Computed values

compound & symmetry & system & method & remark & result \\
\hline
α-Al$_{2}$O$_{3}$ & R-3c & N$_{\mathrm{O}}$ defect, charge +2, spin 1/2, about C1 symmetry, nucleus: Al with 5 O at 1.75 to 2.08 Å and 1 N at 2.06 Å, 2.06 Å from the atom with the most spin & HSE06 & the isotropic part lacks core polarization & isotropic ²⁷Al hyperfine coupling a -11.7 MHz; axial ²⁷Al hyperfine coupling b (A∥ = a + 2b) 1.77 MHz \\
isolated neutral Zr–Pd atom pair & - & lowest electronic state found, relative to the separate atoms & scalar-relativistic Hartree-Fock & not checked against measurements & interaction energy (0.7 Å apart) 908.0 eV; interaction energy (0.8 Å apart) 539.2 eV; interaction energy (0.9 Å apart) 318.8 eV; interaction energy (1 Å apart) 192.0 eV; interaction energy (1.1 Å apart) 118.2 eV; interaction energy (1.2 Å apart) 73.55 eV \\
CH3CHCH2 adsorbed on Ru(10-15) & - & - & r²SCAN+rVV10//rev-vdW-DF2 & the same calculation in rev-vdW-DF2 missed its lab check & adsorption energy (negative if bound) -2.09 eV; formation energy (against CH4(g) and H2(g)) 1.08 eV \\
amorphous oxide with a metal composition of In:Ga:Zn = 3:2:1 & - & O atom (neighbours In at 2.19 Å (which has 6 O), In at 2.19 Å (5 O), In at 2.23 Å (5 O), In at 2.50 Å (6 O), In at 2.54 Å (5 O); 2.64 Å from the defect) at interstitial H (charge -1; as H on metal; nearest metals In at 1.7 Å, In at 2.0 Å, Ga at 2.6 Å, Ga at 2.7 Å and Ga at 3.5 Å) & r2SCAN & such values missed their lab check; a learned potential made the glass; usually not the lowest form at this charge & quadrupole coupling C_Q of ¹⁷O 2.86 MHz; field-gradient asymmetry η 0.18 \\